r²SCAN+rVV10 gives AgHf₃S₆ in #162 a shear modulus of 28 GPa and a modulus of elasticity of 72 GPa.

DFT (r2SCAN) gives Ni₂RuRe₃O₁₁F in #2 a shear modulus of 100 GPa and a modulus of elasticity of 257 GPa.

DFT (r2SCAN) gives InHf4S8 in F-43m a shear modulus of 22 GPa and a modulus of elasticity of 56 GPa.

r²SCAN+rVV10 predicts that Ru₂HfSi in #225 has a shear modulus of 126 GPa and a modulus of elasticity of 323 GPa.

r²SCAN+rVV10 predicts that BaBeSi in #194 has a shear modulus of 37 GPa and a modulus of elasticity of 89 GPa.

DFT (r2SCAN) predicts that SrCaW2O8 in I-4 has a shear modulus of 36 GPa and a modulus of elasticity of 95 GPa.

DFT (r2SCAN) predicts that Al₂Cr₂WO₁₂ in #2 has a shear modulus of 35 GPa and a modulus of elasticity of 77 GPa.

r²SCAN+rVV10 gives K2ZnZrSe3S in Cm a shear modulus of 22 GPa and a modulus of elasticity of 57 GPa.

r²SCAN+rVV10 predicts that K₁₂OS₅ in #189 has a shear modulus of 12 GPa and a modulus of elasticity of 31 GPa.

DFT (r2SCAN) predicts that Sr2GeN2 in P42/mbc has a shear modulus of 40 GPa and a modulus of elasticity of 101 GPa.

DFT (r2SCAN) predicts that BaCa7Mn15BeP16 in Cm has a shear modulus of 46 GPa and a modulus of elasticity of 111 GPa.

DFT (r2SCAN) predicts that GdNb₂O₆ in #2 has a shear modulus of 56 GPa and a modulus of elasticity of 145 GPa.